Computed values

Crystal	Symmetry	Functional	Result
rhombohedral nickel oxide (NiO₂)	R3̄m, rhombohedral	r2SCAN+U+rVV10	average frequency weighted by the Ni partial VDOS 378 cm⁻¹; average frequency weighted by the O partial VDOS 533 cm⁻¹
14H-SiC	P3m1, trigonal	r²SCAN	average frequency weighted by the Si partial VDOS 470 cm⁻¹; average frequency weighted by the C partial VDOS 735 cm⁻¹